Calculated properties

[HSE06 hybrid DFT] cubic GaAs, substitutional osmium on the gallium site, spin magnetic moments of 0 and 1 μB in charge states +1 and 0, respectively (remark: from an extrapolated curve; such barriers missed their lab check, and real ones can be far lower): classical electron capture barrier at charge +1 from the configuration coordinate diagram = 0.31 eV
[DD-r2SCAN] wurtzite GaN, hydrogen in an interstitial position neighboring substitutional sulfur on the nitrogen site, spin magnetic moments of 0 and 1 μB in charge states +2 and +1, respectively (remark: one charge is never the lowest (negative U); the pair isn't bound at some charges; from an extrapolated curve; such barriers missed their lab check, and real ones can be far lower): classical electron capture barrier at charge +2 from the configuration coordinate diagram = 0.04 eV, electron capture barrier from Marcus theory (initial charge state +2) = 0.04 eV, activation barrier for capture of a hole at charge +1, Marcus model = 1.23 eV